DFT results

compound, symmetry, theory, DOS within ~0.4 eV of E_F [states/eV per atom], isotropic shear modulus μ (Hill approximation) [GPa], Hill-averaged Young's modulus [GPa], VRH Poisson's ratio, polycrystalline longitudinal sound velocity [km/s], transverse acoustic velocity v_T in polycrystalline form [km/s]
LaMg2Pt, No. 63, r2SCAN meta-GGA, 0.534, 30.21, 78.34, 0.297, 3.929, 2.112